Simulation summary

We ran HSE06@PBE on a sheet of PtSe2 (on the lattice of HfSe2) and found that its calculated lowest direct bandgap is 1.940 eV.